With CHGNet 0.3.0 (machine-learned potential), we obtain for MgSO (space group R3m) (+0.8% biaxial strain in the (0001) plane) an energy relative to the unstrained structure of 0.533 meV/atom and an average of the two in-plane principal stresses (tension taken as positive) of 0.729 GPa.

With r2SCAN meta-GGA, we obtain for LaCuOSe (space group P4/nmm) (lattice fixed to that of LaCuOS) an electron band mass of 0.53 m_e.

With DFT (PBE), we obtain for Nb3AsP2 (space group Imm2) (+2% uniaxial strain along [100], other dimensions held) an average nearest-neighbor distance ⟨d_NN⟩ of 2.576 angstrom, a d_min(Nb–first shell) of 2.542 angstrom and a maximum first-shell bond length around niobium of 2.640 angstrom.

Calculations on ordered Al0.5Ga0.5N (space group P3m1) ((11-20)-plane biaxial strain: -2%) with r2SCAN meta-GGA yield a cell parameter a of 3.107 angstrom, a cell parameter along the c axis of 4.991 angstrom, a D_calc of 4.881 g/cm3, an average nearest-neighbor distance ⟨d_NN⟩ of 1.885 angstrom, a d_min(Ga–first shell) of 1.913 angstrom and a maximum first-shell bond length around gallium of 1.938 angstrom.

Calculations on ZrN (space group P6_3/mmc) ((11-20) in-plane biaxial strain of -1.5%, no out-of-plane cell relaxation) with r2SCAN meta-GGA (remark: without LO-TO splitting) yield a top zone-centre optical mode of 660 cm-1.

With r2SCAN meta-GGA, we obtain for WGeSi (space group Ibam) (+2.4% uniaxial strain along [010], other dimensions held) an average nearest-neighbor distance ⟨d_NN⟩ of 2.616 angstrom, a d_min(Si–first shell) of 2.615 angstrom and a maximum first-shell bond length around silicon of 2.781 angstrom.

Calculations on ordered Hf0.25Zr0.75O2 (space group P-42m) with DFT (PBE) yield a cell parameter a of 5.114 angstrom, a cell parameter along the c axis of 5.272 angstrom, a D_calc of 6.986 g/cm3 and an average nearest-neighbor distance ⟨d_NN⟩ of 2.076 angstrom.

With HSE06@PBE, we obtain for K2TaNbO6 (space group Pm) ((001)-plane biaxial strain: -1.5%) a calculated direct gap E_g,dir of 4.398 eV.

With revTPSS, we obtain for WReO6 (space group P4/mmm) (at 3 gigapascals) a DOS at the Fermi level of 0.163 states/eV per atom.

With DFT (PBE), we obtain for In2AlP3 (space group P-3m1) a V/N of 19.6 Å³ per atom.

With r²SCAN+rVV10, we obtain for Ag2CdSn (space group P3m1) (remark: doubtful: it includes the strain energy of another functional's geometry) a formation energy of 0.11 eV atom⁻¹.

With SevenNet-0 (machine-learned potential), we obtain for YPb2TaO6 (space group P4/mmm) a V/N of 15.1 Å³ per atom.

Calculations on ScBi2GaO6 (space group R-3) (-2% biaxial strain in the (0001) plane) with DFT-LDA yield an electron band mass of 0.42 m_e.

Calculations on zinc-blende ZnO ((111)-plane biaxial strain: +1.5%) with PET-OMat-S (machine-learned potential) yield an energy relative to the unstrained structure of 4.002 meV/atom and an average of the two in-plane principal stresses (tension taken as positive) of 3.407 GPa.

With CHGNet 0.3.0 (machine-learned potential), we obtain for Ni2PdIn3 (space group Cmmm) ((001)-plane biaxial strain: +1%) an energy relative to the unstrained structure of 1.642 meV/atom and an average of the two in-plane principal stresses (tension taken as positive) of 1.393 GPa.

With PET-OMat-S+D3(BJ) (machine-learned potential), we obtain for Tl8C4Te2SeS (space group R3m) ((11-20) in-plane biaxial strain of +2%, no out-of-plane cell relaxation) an energy relative to the unstrained structure of 7.173 meV/atom and an average of the two in-plane principal stresses (tension taken as positive) of 2.145 GPa.

Calculations on Na2InCrO4 (space group C2/m) ((001)-plane biaxial strain: +1.5%) with r2SCAN meta-GGA yield a magnetic moment per atom of 0.38 μB per atom.

Calculations on ZrNbSi2 (space group Pmc21) with DFT (PBEsol) yield a formation energy of -0.82 eV atom⁻¹.

With GFN1-xTB (tight binding), we obtain for Sn2Ge5Si5 (space group P3m1) (under uniaxial strain of +3% in the [11-20] direction) a V/N of 24.8 Å³ per atom.

Calculations on In2AlN3 (space group P3m1) ((10-10)-plane biaxial strain: +2%) with DFT (PBEsol) yield an energy relative to the unstrained structure of 8.851 meV/atom and an average of the two in-plane principal stresses (tension taken as positive) of 5.174 GPa.

With DFT (PBE), we obtain for Fe4Co3Ni (space group P4/mmm) (+3.38% shear strain between [100] and [001]) a magnetic moment per atom of 2.10 μB per atom.

Calculations on Cu2GaScO4 (space group P-3m1) with DFT (PBEsol) yield a bulk modulus K of 154 GPa.

With PET-OMat-S+D3(BJ) (machine-learned potential), we obtain for In3GaTeSe3 (space group P3m1) (at 2 gigapascals) a lowest zone-center optical phonon frequency (negative if imaginary) of 19.92 cm-1.

With r2SCAN meta-GGA, we obtain for TaPbSe2 (space group P-6m2) (under uniaxial strain of -3% in the [11-20] direction) (remark: without LO-TO splitting) a top zone-centre optical mode of 282 cm-1.

With DFT (PBE), we obtain for ScHf5 (space group P-62m) (at 4 gigapascals) a relative volume variation of -3.747 %.

With r2SCAN meta-GGA, we obtain for HfTi2Nb3C5N (space group Cm) an average DOS within approximately ±0.4 eV of the Fermi level of 0.282 states/eV per atom.

With vdW-DF, we obtain for Hf2VSe6 (space group P-3m1) (remark: doubtful) an average DOS within approximately ±0.2 eV of the Fermi level of 0.535 states/eV per atom.

Calculations on t-ZrO2 with r2SCAN meta-GGA yield a Hill-averaged shear modulus G_H of 74.68 GPa, a VRH Young's modulus of 198.5 GPa, an elastic modulus C11 of 380.1 GPa, an elastic modulus C12 of 228.9 GPa and an elastic modulus C13 of 67.12 GPa. In the lab, it shows a Young's modulus of 200 GPa (tetragonal, ceramic). In the lab, ZrO2 (monoclinic, P21/c) shows a shear modulus of 96 GPa (polycrystal, 298 K).

With DFT (PBE), we obtain for CoNiSn2 (space group Pmm2) (-1.2% uniaxial strain along [100]) a calculated energy band gap of 0.00 eV.

With optB86b-vdW, we obtain for Ti3Co3GeSi2 (space group P-62m) a calculated energy band gap of 0.00 eV.

With PET-OMat-S (machine-learned potential), we obtain for PtPd3Ni2Si3 (space group Amm2) (under uniaxial strain of +2% in the [100] direction) an energy relative to the unstrained structure of 1.121 meV/atom and an axial stress under uniaxial loading (tensile positive) of 1.674 GPa.

With MACE-MPA-0 (machine-learned potential), we obtain for MoWS3Se (space group Pm) (remark: doubtful: it includes the strain energy of another functional's geometry) a formation energy of -0.77 eV atom⁻¹.